DFT results

AlCuNi (space group P3m1) / LDA / mean density of states in a window of roughly ±0.4 eV centred on E_F: 0.552 states/eV per atom
Fe2Cr (space group P-3m1) / PBEsol / length of lattice vector a: 3.958 Å / cell parameter along the c axis: 2.401 Å / ρ: 8.347 g cm⁻³ / mean nearest-neighbour distance: 2.401 Å / shortest interatomic distance d_min: 2.401 Å
TiO2(010) (space group Pnma), 3.7 Å film / LDA / calculated lowest direct band-gap energy E_dir: 3.516 eV; vs expt.: bulk TiO2 (anatase, I41/amd): smallest direct gap 3.5 eV
Al4AsP3O16 (space group I-4) / PBE (remark: doubtful) / harmonic average of the effective mass of holes over crystal directions: 5.725 mₑ
WS2 (space group P63/mmc), sheet, 3 layers / PBE / conduction-band effective mass: 0.57 mₑ
CuAu-ordered Ga0.5Al0.5As / r2SCAN / calculated maximum gap around the Fermi energy: 1.597 eV / calculated E_LUMO − E_HOMO: 1.597 eV
BiAgSCl2(100) (space group Cmcm), 4.0 Å film / PBEsol / surface energy σ: 0.2 J m-2
NaCl, (110) film, about 8 Å thick, with Li for the outermost Na / PBE+rVV10L / electron affinity (EA): 2.4 eV
Ga4Te2SeS (space group Cm), 2D slab, 1 layer / LDA / IP: 5.7 eV
Zn3Cd3S5Se (space group P3m1), Bi_S defect (site 3 of 5), 1 in 15 / PBEsol (remark: doubtful: the moment doesn't fit the electron count, so bands are partly filled on this k-mesh) / net spin magnetic moment per cell: 0.750 μ_B / maximum site-projected spin moment: 0.213 μ_B
CuMg3Cl8 (space group P2/m), 2D slab, 1 layer / LDA / mean density of states in a window of roughly ±0.2 eV centred on E_F: 0.563 states/eV per atom / spin polarization ratio near the Fermi energy: -20.32 % / maximum site-projected spin moment: 0.100 μ_B
InCl, (001)-oriented film, about 9 Å thick, with Ag for the outermost In / PBEsol / mean nearest-neighbour distance: 2.627 Å / thickness between the outermost atoms: 6.448 Å / substituent–host NN distance in the slab: 2.589 Å
TiNbN2 (space group P3m1), (11-20) surface, 6.4 Å film / SevenNet-l3i5 (machine-learned potential) / surface energy σ: 1.2 J m-2
Pb2SnGeSe4 (space group P4/mmm) / r2SCAN / Debye temperature derived from elastic moduli: 236.8 K
Bi2Sb2Te5Se, 2D slab / PBEsol (remark: doubtful) / electron affinity (EA): 4.4 eV
In2AlN3 (space group P3m1), Cd substituting for Al, 1 in 4 / PBEsol (remark: doubtful) / net spin magnetic moment per cell: 0.422 μ_B / maximum site-projected spin moment: 0.054 μ_B
WVTi3Si3 (space group P6_322) / r2SCAN (remark: doubtful: the average over energy may be far from the value at the Fermi level itself, and can even change the other way) / mean density of states in a window of roughly ±0.4 eV centred on E_F: 0.623 states/eV per atom
IrNiGe(001) (space group P4/nmm), 12.2 Å film / PBEsol / mean density of states in a window of roughly ±0.2 eV centred on E_F: 0.877 states/eV per atom
Tl2Au (space group I4/mcm) / PBEsol / mean density of states in a window of roughly ±0.2 eV centred on E_F: 0.393 states/eV per atom
Zn2SSe (space group P3m1) / LDA / average volume per atom: 20 Å³/atom
ordered GaTe0.5Se0.5 (space group R3m), 2D slab, 4 layers / r2SCAN+D3(BJ)-ATM (remark: doubtful) / electron affinity (EA): 3.7 eV
TiAg2BaSe4(001) (space group I222), 8.4 Å film / LDA / electron affinity (EA): 4.6 eV
MoSi2-type AlAu2 (space group I4/mmm) / r2SCAN (remark: doubtful: it includes the strain energy of another functional's geometry) / enthalpy of formation: -0.3 eV per atom; vs expt.: AlAu2 (γ): formation enthalpy -104.7 kJ/mol, or -0.3617 eV/atom
Zn2Co3O8 (space group P6_3mc) / PBEsol / maximum site-projected spin moment: 0.632 μ_B
ilmenite-type MgGeO3 (space group R-3), (0001) surface, 13.8 Å film / MACE-MPA-0 (machine-learned potential) / surface energy σ: 1.0 J m-2
BiSnSbTe4 (space group R-3m) / r2SCAN+rVV10 / enthalpy of formation: -0.2 eV per atom
RuWO5 (space group Amm2), under +0.75% of biaxial strain in the (100) plane (on the ordered crystal's own axes) / PBEsol (remark: doubtful: the average over energy may be far from the value at the Fermi level itself, and can even change the other way) / mean density of states in a window of roughly ±0.4 eV centred on E_F: 0.254 states/eV per atom
4H-Ag(0001) (space group P6_3/mmc), 12.1 Å film / SCC-DFTB (tight binding) / surface energy σ: 1.1 J m-2; vs expt.: Ag (Fm-3m): mean surface energy 1.13 J/m² (solid-vapor)
MoWGe2Si2(100) (space group Cmmm), 9.3 Å film / PBE / vacuum work function: 4.4 eV
ordered GaP0.8Sb0.2(100) (space group I-4m2), 7.9 Å film / PBEsol / IP: 4.6 eV
NiSi, (001)-oriented film, about 11 Å thick, with Pd for the outermost Ni / PBEsol / vacuum work function: 4.6 eV
AgScS2(11-20) (space group R3m), 7.4 Å film / PBEsol / calculated bandgap: 1.6 eV